Calculated properties

[sX-LDA] Na2ZrTeO6 in R-3, No. 148, (11-20) facet, 8.3 Å film: computed Eg^dir = 3.478 eV
[LDA] TaSi3Ge4 in P-43m, No. 215: DOS near EF (about ±0.4 eV) = 0.507 states/eV per atom
[PBEsol] Hf5Ru4Co in P4/mmm, (101) surface, 9.4 Å film: DOS near EF (about ±0.2 eV) = 0.483 states/eV per atom
[r2SCAN] Fe2Pd6CuAg in Cm, No. 8: total magnetic moment per atom = 0.77 Bohr magnetons per atom
[PBEsol] CoPtNi6 in P-6m2, No. 187, H_i⁰ defect, 24-atom cell: DOS near EF (about ±0.4 eV) = 1.437 states/eV per atom, spin polarisation near the Fermi level = -64.20 %, net spin magnetization integrated over the cell = 17.45 μ_B, largest local spin magnetic moment μ_spin = 1.895 μ_B
[PBEsol] Sr3Zn8Ga3 in C2/m, No. 12, B_i⁰ defect, 28-atom cell, from the pure elements: formation energy = 0.58 eV
[HSE06] CrGa4 in Im-3m, No. 229, Vac_Ga⁰ defect, 25-atom cell, Ga-rich (remark: doubtful: it includes the strain energy of another functional's geometry): formation energy = 3.44 eV
[r2SCAN+rVV10] Co3LiGa2 in P4/mmm, No. 123: DOS near EF (about ±0.4 eV) = 0.667 states/eV per atom, spin polarisation near the Fermi level = -39.67 %, largest local spin magnetic moment μ_spin = 1.453 μ_B
[HSE06] CrPO5, Si substituting for P in a sheet, 1 in 4 (remark: doubtful): CBM depth below vacuum = 7.61 eV
[PBEsol] LaIr2Zn2B in P4/mmm, No. 123, Y_La defect, 1 in 4: DOS near EF (about ±0.4 eV) = 0.299 states/eV per atom
[PET-MAD-S 1.6 (machine-learned potential)] Sr2N2F in C2/c, No. 15: B0 = 53 GPa
[HLE16] 2H-AgAlO2, Li_Al defect, 1 in 8: computed largest gap near EF = 1.997 eV, computed energy separation between the highest filled and lowest empty states = 0.000 eV; vs lab value: undoped AgAlO2 (orthorhombic β, Pna21): band gap 2.95 eV
[PBEsol] Be3ZnTe4 in P-43m, No. 215: B0 = 58 GPa
[LAK] Mg7TiH16 in Fm-3m, No. 225, Vac_Mg⁰ defect (site 2 of 2), 24-atom cell (remark: doubtful): spin polarisation near the Fermi level = 54.37 %
[revM11] Zn4STe3 in Amm2, Se substituting for Te (site 1 of 2), 1 in 12: computed largest gap near EF = 5.972 eV, computed energy separation between the highest filled and lowest empty states = 5.972 eV
[r2SCAN] Ti2Ta5 in I4/mmm, No. 139: a = 3.310 Å, lattice parameter c = 22.76 Å, crystal density = 13.33 g/cc, ⟨dNN⟩ = 2.833 Å, min. internuclear distance = 2.821 Å